Computed values

hexagonal AlBNP (P6̄m2)
functional: PBE+D3(BJ)
unit-cell edge length a: 3.158 angstrom
lattice constant c: 6.518 angstrom
density ρ: 2.442 g cm⁻³
mean nearest-neighbour distance: 1.823 angstrom